Computed values

## actinium iron silicide AcFe9Si4 (space group P6_3/mmc, No. 194)
r2SCAN results
cell volume per atom: 13.7 Å³ per atom

## calcium tin oxide Ca2SnO4 (space group Pbam, No. 55), (111) facet
r2SCAN results
remark: on (111), nearest to Ca and O
r2SCAN activation energy for dissociation of adsorbed H2: 0.15 eV
r2SCAN transition-state energy for H2 dissociation: -0.01 eV